DFT results

AgCuAl2Te4 (space group I-42m) by PBEsol => Debye temperature from elastic constants 213.9 K
scandium(III) selenide (space group R-3c) by PBEsol => Debye temperature from elastic constants 294.7 K
Pb2SiGe2 (space group Cm) by r2SCAN => Debye temperature from elastic constants 210.5 K
Na3LuBr6 (space group R3) by PBEsol => Debye temperature from elastic constants 145.0 K
Sr5ZnO6 (space group C2/m) by PBEsol => Debye temperature from elastic constants 395.3 K
NaAlSTe (space group I212121) by PET-OMAD-S (machine-learned potential) => Debye temperature from elastic constants 219.7 K
Ti2HfN3 (space group Immm) by HSE06 => Debye temperature from elastic constants 699.2 K
Cu3AuAg8 (space group C2/m) by EAM (force field) => Debye temperature from elastic constants 245.4 K